## H2_ads → 2 H_ads on Rh(211) (CH2CHCH2 precoverage = 2.8 nm⁻²), surface cell area 1.07 nm²
RPBE//rev-vdW-DF2 results
remark: the barrier may be too high, as the path starts above the reactants' lowest state
E_a,rev (from separately adsorbed products): 0.98 eV
TS energy vs. gas-phase reactant: 0.46 eV
transition-state destabilisation relative to the clean surface, both energies referenced to the gas (positive = less stable): 0.82 eV

## α-quartz SiO2(10-10) surface with vicinal silanols at 7.6 per square nanometre, Si atom (in C5H16NSi, which has no bond to the surface; bonded to N and 3 C) of reacted SiMe3(NMe2) (turned into C5H16NSi (with H from the slab, with no bond to the surface)), surface coverage 0.76 nm⁻²
r²SCAN ΔSCF on r²SCAN+rVV10 geometries results
remark: its lab check passed, but had no case like this; other products may be lower
Si 2p3/2 BE (vs. E_vac of the adsorbate-free surface, one-point calibration to experiment): 107.29 eV
Si 2p3/2 core-level shift with respect to the substrate line: -1.50 eV
ΔBE_initial(Si 2p3/2) vs. substrate peak: -1.14 eV
final-state relaxation term in BE(Si 2p3/2) − BE(substrate Si 2p3/2): -0.36 eV